First-principles data

compound & space group & method & birefringence n$_{∥}$ − n$_{⊥}$ relative to the optic axis \\
\hline
ordered AlAs$_{0.25}$P$_{0.75}$ & P-43m, no. 215 & DFT-PBE & 0.000 \\
half-Heusler CoZrSb & - & DFT-PBE & 0.000 \\